Simulation summary

## Al4As3Bi [P-43m]
LAK results
ΔH_f: -0.35 eV atom⁻¹